{"formula": "CCHC(C)CHO* dissociation to CCHC(C)CO* + H* at the (10-11) surface of ruthenium", "xc": "harmonic transition-state theory on rev-vdW-DF2", "remark": "this method missed its lab check on barriers", "log10 of the rate constant of the forward reaction in s⁻¹ at 200 °C": 6.7, "log10 of the rate constant of the forward reaction in s⁻¹ at 300 °C": 7.9, "log10 of the rate constant of the forward reaction in s⁻¹ at 400 °C": 8.7, "log10 of the reverse reaction rate per site in s⁻¹ at unit coverages and 300 °C": 6.7}
{"formula": "reaction Ta((CH3)3CN)(N(CH3)2)2(NH2)* → Ta((CH3)3CN)(HN(CH3)2)(N(CH3)2)(NH)* on N-terminated ε-TaN(10-11)", "xc": "harmonic transition-state theory on optB88-vdW//rev-vdW-DF2", "remark": "the same calculation in rev-vdW-DF2 missed its lab check on barriers", "log10 of the rate constant of the forward reaction in s⁻¹ at 200 °C": 6.7, "log10 of the rate constant of the forward reaction in s⁻¹ at 300 °C": 8.0, "log10 of the rate constant of the forward reaction in s⁻¹ at 400 °C": 8.9, "decadic logarithm of the backward rate coefficient in s⁻¹ at 300 °C": 2.8}
{"formula": "the reaction Mo(C6H6)2* → Mo(cyclo[CCHCHCHCHCH])(C6H6)* + H* on Mo(110) precovered with 1.1 C6H6 per nm²", "case": "1.75 nm² cell", "xc": "harmonic transition-state theory on optB88-vdW//rev-vdW-DF2", "remark": "the same calculation in rev-vdW-DF2 missed its lab check on clean surfaces' barriers; may be too fast, as any rise to the separated fragments isn't counted", "log10 of the rate constant of the forward reaction in s⁻¹ at 200 °C": 5.8, "log10 of the rate constant of the forward reaction in s⁻¹ at 300 °C": 7.0, "log10 of the rate constant of the forward reaction in s⁻¹ at 400 °C": 7.9}
{"formula": "the reaction CH2C(O)N* → CH2* + NCO* on Cu(111)", "xc": "harmonic transition-state theory on r²SCAN+rVV10//rev-vdW-DF2", "remark": "the same calculation in rev-vdW-DF2 missed its lab check on barriers", "log10 of the rate constant of the forward reaction in s⁻¹ at 200 °C": 5.7, "log10 of the rate constant of the forward reaction in s⁻¹ at 300 °C": 7.2, "log10 of the rate constant of the forward reaction in s⁻¹ at 400 °C": 8.2, "log10 of the reverse reaction rate per site in s⁻¹ at unit coverages and 300 °C": 2.6}
{"formula": "CHNH* → HCN* + H* on Al/Ir-terminated IrAl(110)", "xc": "harmonic transition-state theory on r²SCAN+rVV10//rev-vdW-DF2", "remark": "the same calculation in rev-vdW-DF2 missed its lab check on barriers", "log10 of the rate constant of the forward reaction in s⁻¹ at 200 °C": -1.3, "log10 of the rate constant of the forward reaction in s⁻¹ at 300 °C": 1.3, "log10 of the rate constant of the forward reaction in s⁻¹ at 400 °C": 3.2, "log10 of the reverse reaction rate per site in s⁻¹ at unit coverages and 300 °C": 0.6}
{"formula": "the reaction cyclo[CH(SiI)CHCHCHCH]* → cyclo[CH(Si)CHCHCHCH]* + I* on Si-terminated CoSi2(111)", "xc": "harmonic transition-state theory on rev-vdW-DF2", "remark": "this method missed its lab check on barriers", "log10 of the rate constant of the forward reaction in s⁻¹ at 200 °C": 10.9, "log10 of the rate constant of the forward reaction in s⁻¹ at 300 °C": 11.6, "log10 of the rate constant of the forward reaction in s⁻¹ at 400 °C": 12.1, "log10 of the reverse reaction rate per site in s⁻¹ at unit coverages and 300 °C": 6.8}
{"formula": "splitting of chemisorbed SiF2N(CH3)2 into adsorbed SiFN(CH3)2 and a fluorine adatom on Si-terminated MoSi2(112) with the tetragonal structure", "xc": "harmonic transition-state theory on RPBE//rev-vdW-DF2", "log10 of the rate constant of the forward reaction in s⁻¹ at 200 °C": 6.2, "log10 of the rate constant of the forward reaction in s⁻¹ at 300 °C": 7.4, "log10 of the rate constant of the forward reaction in s⁻¹ at 400 °C": 8.2}
{"formula": "reaction AlH3(N(CH3)3)* → AlH2(N(CH3)3)* + H* on Al/Ni-terminated NiAl(110) precovered with 4.3 CO per nm²", "case": "supercell area of 0.94 nm²", "xc": "harmonic transition-state theory on RPBE//rev-vdW-DF2", "remark": "may be too fast, as any rise to the separated fragments isn't counted", "log10 of the rate constant of the forward reaction in s⁻¹ at 200 °C": 11.9, "log10 of the rate constant of the forward reaction in s⁻¹ at 300 °C": 12.0, "log10 of the rate constant of the forward reaction in s⁻¹ at 400 °C": 12.2, "log10(s_r) at 300 °C, with s_r the reactive sticking coefficient without blocking by the layer": 0.0}
{"formula": "cleavage of oxygen from surface-bound OSiO, with SiO and O both staying adsorbed, on NiSi2(111) terminated by silicon", "xc": "harmonic transition-state theory on optB88-vdW//rev-vdW-DF2", "remark": "the same calculation in rev-vdW-DF2 missed its lab check on barriers", "log10 of the rate constant of the forward reaction in s⁻¹ at 200 °C": -5.2, "log10 of the rate constant of the forward reaction in s⁻¹ at 300 °C": -1.9, "log10 of the rate constant of the forward reaction in s⁻¹ at 400 °C": 0.5, "log10 of the reverse reaction rate per site in s⁻¹ at unit coverages and 300 °C": 8.2}
{"formula": "CHNH(ads) → CH(ads) + NH(ads) on Co(0001)", "xc": "harmonic transition-state theory on RPBE//rev-vdW-DF2", "remark": "the saddle has no imaginary mode on a rigid slab", "log10 of the rate constant of the forward reaction in s⁻¹ at 200 °C": 4.3, "log10 of the rate constant of the forward reaction in s⁻¹ at 300 °C": 5.9, "log10 of the rate constant of the forward reaction in s⁻¹ at 400 °C": 6.9, "log10 of the reverse reaction rate per site in s⁻¹ at unit coverages and 300 °C": 2.4}
{"formula": "the reaction SiCl3F* → SiCl3* + F* on Si-terminated NbSi2(10-12)", "xc": "harmonic transition-state theory on RPBE//rev-vdW-DF2", "remark": "the saddle is mainly another motion than the bond's breaking; the reactant is unbound in this method, so this means little", "log10 of the rate constant of the forward reaction in s⁻¹ at 200 °C": 3.0, "log10 of the rate constant of the forward reaction in s⁻¹ at 300 °C": 4.5, "log10 of the rate constant of the forward reaction in s⁻¹ at 400 °C": 5.6}
{"formula": "surface reaction N(CH3)2(a) → CH3N(a) + CH3(a) over Al-terminated TiAl(110) (γ phase)", "xc": "harmonic transition-state theory on optB88-vdW//rev-vdW-DF2", "remark": "the same calculation in rev-vdW-DF2 missed its lab check on barriers", "log10 of the rate constant of the forward reaction in s⁻¹ at 200 °C": -5.1, "log10 of the rate constant of the forward reaction in s⁻¹ at 300 °C": -1.8, "log10 of the rate constant of the forward reaction in s⁻¹ at 400 °C": 0.5, "log10 of the reverse reaction rate per site in s⁻¹ at unit coverages and 300 °C": -9.2}
{"formula": "cyclo[CH(SiH)CHCHCHCH](ads) → Cp(ads) + SiH(ads) on the mixed Ru/Si-terminated (110) surface of CsCl-structured RuSi", "xc": "harmonic transition-state theory on optB88-vdW//rev-vdW-DF2", "remark": "the same calculation in rev-vdW-DF2 missed its lab check on barriers; the saddle has no imaginary mode on a rigid slab", "log10 of the rate constant of the forward reaction in s⁻¹ at 200 °C": 5.4, "log10 of the rate constant of the forward reaction in s⁻¹ at 300 °C": 6.7, "log10 of the rate constant of the forward reaction in s⁻¹ at 400 °C": 7.7, "log10 of the reverse reaction rate per site in s⁻¹ at unit coverages and 300 °C": 10.5}
{"formula": "surface step WBr5* + SiCl3* → WBr4* + SiBrCl3* on the silicon-terminated (112) face of tetragonal WSi2", "xc": "harmonic transition-state theory on r²SCAN+rVV10//rev-vdW-DF2", "remark": "the same calculation in rev-vdW-DF2 missed its lab check on barriers; further bonds break past the saddle", "log10 of the forward rate constant in s⁻¹ at 200 °C, per site at unit coverages": -2.2, "log10 of the forward rate constant in s⁻¹ at 300 °C, per site at unit coverages": 0.3, "log10 of the forward rate constant in s⁻¹ at 400 °C, per site at unit coverages": 2.0}
{"formula": "reaction Ti(N(CH3)2)2Cl2* + SiH3* → Ti(N(CH3)2)2Cl* + SiH3Cl* on Si-terminated C54-TiSi2(111)", "xc": "harmonic transition-state theory on optB88-vdW//rev-vdW-DF2", "remark": "the same calculation in rev-vdW-DF2 missed its lab check on barriers", "log10 of the forward rate constant in s⁻¹ at 200 °C, per site at unit coverages": -0.1, "log10 of the forward rate constant in s⁻¹ at 300 °C, per site at unit coverages": 2.1, "log10 of the forward rate constant in s⁻¹ at 400 °C, per site at unit coverages": 3.6}
{"formula": "reaction of adsorbed HF with adsorbed O to form adsorbed OH and adsorbed F on iridium (211)", "xc": "harmonic transition-state theory on optB88-vdW//rev-vdW-DF2", "remark": "the same calculation in rev-vdW-DF2 missed its lab check on barriers", "log10 of the forward rate constant in s⁻¹ at 200 °C, per site at unit coverages": 11.1, "log10 of the forward rate constant in s⁻¹ at 300 °C, per site at unit coverages": 11.1, "log10 of the forward rate constant in s⁻¹ at 400 °C, per site at unit coverages": 11.0, "log10 of the reverse reaction rate per site in s⁻¹ at unit coverages and 300 °C": 7.6}